First-principles data

formula, method, d_min (film–substrate) [Å], potential step due to the interface dipole [eV]
"Ti2AlN(0001) deposited on c-BN(111)A, lattice match 4", r²SCAN+rVV10, 1.95, -2.22
CoSi(100) deposited on LiBr(100), r²SCAN+rVV10, 2.60, 1.01
TiAl(110) deposited on Li2S(111), r²SCAN+rVV10, 2.65, 1.78
"Ir(100) deposited on Ba2ZnN2(001), lattice match 2", r²SCAN+rVV10, 3.32, 4.04
TiSe(10-10) deposited on InSe(0001) (P6_3/mmc), r²SCAN+rVV10, 3.38, -0.215
PtCoO2(01-12) deposited on cubic ZrO2(111), r²SCAN+rVV10, 1.87, 0.149
Imma BaAg2(112) on F-43m SiC(110), r²SCAN+rVV10, 2.38, -2.18
Im-3m Mo(110) on I-42d AgAlTe2(110), r²SCAN+rVV10, 2.58, 0.436
Pnma Co2Si(100) on I4/mmm Ca2ZnN2(001), r²SCAN+rVV10, 1.81, 2.83
Ga(111) deposited on cubic CdSe(110), r²SCAN+rVV10, 2.45, -0.719
TiN(100) deposited on MgRh2O4(100), r²SCAN+rVV10, 1.75, -2.97
Al(100) deposited on NaMgAs(001), r²SCAN+rVV10, 2.64, 2.15